First-principles data

Formula, Symmetry, Case, Functional, Remark, Result
Nb3B3C, Cmcm, "r2SCAN structure, axes c < a < b", r²SCAN + Boltzmann transport with a constant mean free path, not checked against measurements, "three-axis average of the transverse orbital MR at a field-mean free path product of 100 T nm 4.2 %; three-axis average of the transverse orbital MR at a field-mean free path product of 1000 T nm 93 %; longitudinal orbital magnetoresistance Δρ/ρ at Bℓ = 100 T nm, averaged over three axes 2.1 %; longitudinal orbital magnetoresistance Δρ/ρ at Bℓ = 1000 T nm, averaged over three axes 24 %"
Si-O bond cleavage in SiH3-OH by H3PO4 in aqueous solution, -, "3 further explicit waters, etchant at 1 mol/L, associative path", LC-ωPBE-D3(BJ)/SMD//B3LYP-D4, this method missed its lab check, activation free energy at 25 °C (largest rise from the reactants or any earlier minimum) 58.0 kJ/mol; lg(k/s⁻¹) per bond from Eyring theory at 25 °C and c(etchant) = 1 mol/L 2.6
am-InGaZnO4, -, "H atom (of a hydroxyl; nearest O at 1.055 and 1.41 Å; its O has Ga at 1.84 Å (which has 4 O), In at 2.13 Å (5 O)) at an O vacancy holding two H (charge +2; as one H on metal and a hydroxyl; the missing O was bonded to 3 In; nearest metals In at 2.0 Å, In at 2.1 Å, In at 2.3 Å, Zn at 3.1 Å and In at 3.2 Å)", LAK on r²SCAN geometries, "such values missed their lab check, which had only other elements; a learned potential made the glass", ²H quadrupole coupling constant C_Q 0.097 MHz; quadrupolar asymmetry parameter η_Q 0.22
interstitial oxygen in amorphous indium gallium zinc oxide (In:Ga:Zn = 2:3:1), -, "at a site where it rests at charge 0 as a peroxide ion, with O bonded to Ga at 1.91 Å, In at 2.13 Å, and O bonded to Zn at 2.05 Å, In at 2.25 Å, In at 2.62 Å, Fermi level at the conduction band minimum, against ½O2", hybrid DFT (HSE06), "a learned potential made the glass; not checked against measurements, and a related check on crystals missed; a single hole may be bound too weakly; one site in one model", defect formation energy E^f[X^q] for q = -1 0.38 eV
adsorbate-free Si(001)-(2×1), -, "reaction SiH4(g) → SiH3* + H* (dissociative adsorption; SiH3 goes to the P atom and H to the Si atom) at the two atoms of one dimer (bare Si and bare P), 2.36 nm² cell", RPBE//r²SCAN+rVV10, not checked against measurements, binding energy before reaction (negative if bound) 0.24 eV; reaction energy relative to the separated reactants -0.99 eV
gallium arsenide (GaAs), F-43m, "Be on Ga's site at the extrinsic stacking fault on (111), charge -1, relative to its site in the bulk on the polar fault's lower-energy side", PBEsol on rescaled r²SCAN geometries (VASP), not checked against measurements; uncertain by about 0.005 eV from the potential step across the fault, "relative energy of the site in a cubic-stacked layer 1.2 Å from the fault centre towards the anion-terminated face 0.013 eV; site energy ΔE in a hexagonal (h) stacking environment, 2.0 Å from the centre of the planar defect towards the cation-terminated face 0.036 eV"
gas-phase reaction Si(NMe2)3(OEt) → Si(NMe2)2(OEt) + NMe2, -, -, a collision-limit estimate on ωB97M(2)//PBE0-D3(BJ), not checked against measurements, "log10(k∞,max/s⁻¹) at 200 °C -26.2; log10(k∞,max/s⁻¹) at 300 °C -18.0; log10(k∞,max/s⁻¹) at 400 °C -12.3"
"hydroxylated ZrO2(-111) in the monoclinic phase, with 4.5 bridging OH/nm²", -, "reaction Ru(tmm)(CO)3 → Ru(tmm)(CO)2* + CO (Ru(tmm)(CO)3 = tricarbonyl(trimethylenemethane)ruthenium) at a full inhibitor layer of trimethoxy(propyl)silane (bound by Si(nPr)(OMe)3 + H* → SiC5H13O2* + CH4O; 2.3 per nm²), less one molecule per cell,, 1.33 nm² cell", ωB97M-V//r²SCAN+rVV10, not checked against measurements, "transition-state energy relative to the separated reactants 0.55 eV; E_a from the adsorbed state 1.75 eV; change in transition-state energy due to the inhibitor (inhibited − uninhibited, most favorable site on each) -0.14 eV; reaction energy from the separated reactants to the adsorbed products 0.47 eV; net reaction energy with reactants and products at infinite separation 0.47 eV"
Nb on Hf's site in a stack of amorphous HfO2 between Ru(0001) electrodes, -, "2.5 Å from the electrode's outer plane at interface 1, at a site bonded to 5 O + 3 Ru, 10.5×10¹³ per cm²", hybrid DFT (HSE06), one site in one model; run without spin; only its sign was checked against measurements, electron Schottky barrier shift (positive if the effective work function rises) 0.14 eV
4H-SiC/SiO2 heterostructure formed on the polar faces (model no. 3), -, "C atom (bonded to 4 Si at 1.84 to 1.87 Å; 2.5 Å from the defect's centre; 1.5 Å into the 4H-SiC from the interface at the Si face (0001) of 4H-SiC) at a C dangling bond (backed by three Si, a C adatom on the hollow site) (charge +1; 0.3 Å into the amorphous SiO2 from the interface at the Si face (0001) of 4H-SiC) in a stack", hybrid DFT (HSE06), one small model of the interface, "carbon partial atomic charge (IAO scheme, ground state) -1.06 e"
zincblende boron phosphide, -, interstitial chlorine atom (Cl_i), DFT (r2SCAN), -, chlorine Bader net charge at a total defect charge of +1 -0.93 e; chlorine Bader net charge at a total defect charge of 0 -0.88 e
amorphous Al2O3 film surface with an areal OH density of 7.2/nm², -, "reaction Mo(CO)6 → Mo(CO)5* + CO at a full inhibitor layer of benzenethiol (bound by PhSH + OH* → C6H5S* + H2O; 2.7 per nm²), 1.11 nm² cell", r²SCAN+rVV10, not checked against measurements; an unconfirmed saddle; one patch of a glass that a learned potential made; the slab has a lower form, transition-state energy relative to the separated reactants 1.70 eV; E_a from the adsorbed state 2.57 eV